Computed values

At the MACE-MPA-0 (machine-learned potential) level, SrLi2SiTe4 in I-42m shows a V/N of 30.1 Å³ per atom.
According to PBEsol, InAuPd4 in C2/m, monoclinic has a density of states within about 0.2 eV of the Fermi energy of 0.478 states/eV per atom, a polycrystalline shear modulus in the Voigt-Reuss-Hill approximation of 51.19 GPa, a modulus of elasticity (Hill average) of 140.2 GPa, a VRH Poisson's ratio of 0.369, a longitudinal wave speed cL in a polycrystal of 4.353 km s⁻¹ and a speed of sound (shear waves, polycrystal) of 1.981 km s⁻¹.
According to HSE06, CoRuZrSc in P4mm, tetragonal (biaxial ε∥ = +2.4%, (100) plane) has a density of states within about 0.2 eV of the Fermi energy of 0.229 states/eV per atom, a Fermi-surface average of vF of 5.751 10⁵ m/s, a strain energy of 14.76 meV per atom and a mean in-plane stress (negative in compression) of 7.155 GPa.
According to rVV10, SnPtTe3S in P3m1, trigonal (uniaxially strained by +0.5% along [11-20]) has a V/N of 27.1 Å³ per atom.
At the PET-MAD-S 1.6 (machine-learned potential) level, RuHf2 in P-3m1, trigonal shows a V/N of 18.3 Å³ per atom.
According to PET-MAD-S 1.6 (machine-learned potential), Rb2Mg2AsSb in P4mm has a V/N of 31.1 Å³ per atom.
At the WC level, InRh in R-3m, rhombohedral shows a calculated band-gap energy of 0.00 eV.
According to LAK, AlScY2N4 in Pmmm, orthorhombic has a calculated band-gap energy of 1.02 eV.
At the PBEsol level, TaHf3C4 in Pmmm, orthorhombic (remark: without LO-TO splitting) shows a highest Γ-point phonon frequency of 680 cm-1.
At the r²SCAN level, rhombohedral AlBiO3 in R3c, rhombohedral ([1-100], [11-20] shear strain component = +4.5%) shows a softest optical mode frequency at q = 0 (negative if unstable) of 72.06 cm-1, an average electronic part of the relative permittivity of 5.440 and a directionally averaged long-wavelength refractive index of 2.332.
At the PET-OMAD-S (machine-learned potential) level, TiZrB4 in P6/mmm (remark: without LO-TO splitting) shows a highest Γ-point phonon frequency of 806 cm-1.
According to LAK, VHfSe2Te2 in P2/m, monoclinic has a calculated band-gap energy of 0.00 eV.
At the rev-vdW-DF2 level, Y4PAsBi2 in P2/m, monoclinic shows a density of states within about 0.2 eV of the Fermi energy of 0.200 states/eV per atom.
According to BEEF-vdW, Al2ScN3 in I-4m2, tetragonal (uniaxially strained by +1% along [001]) has a V/N of 12.0 Å³ per atom.
At the PET-OMAD-S (machine-learned potential) level, Ga2Al2NP3 in C2 shows a polycrystalline shear modulus in the Voigt-Reuss-Hill approximation of 55.46 GPa, a modulus of elasticity (Hill average) of 140.2 GPa, a VRH Poisson's ratio of 0.264, an empirically predicted hardness HV of 8.375 GPa, a longitudinal wave speed cL in a polycrystal of 6.952 km s⁻¹ and a speed of sound (shear waves, polycrystal) of 3.936 km s⁻¹.
According to HSE06, Mo2BC (molybdenum borocarbide) in Amm2, orthorhombic has a softest optical mode frequency at q = 0 (negative if unstable) of 211.8 cm-1.